Simulation summary

When HgZn2S2Se (Imm2) is calculated with PBEsol, the hole effective mass (harmonic mean over directions) is 0.181 m_0, the VRH shear modulus G is 24.51 GPa, the Young's modulus (Voigt–Reuss–Hill average) is 65.62 GPa, the Poisson's ratio (Voigt–Reuss–Hill average) is 0.339 and the polycrystalline longitudinal sound velocity is 4.114 km/s. We ran WC on NaSr2AsO (P4/mmm, No. 123) and found that its hole effective mass (harmonic mean over directions) is 0.178 m_0.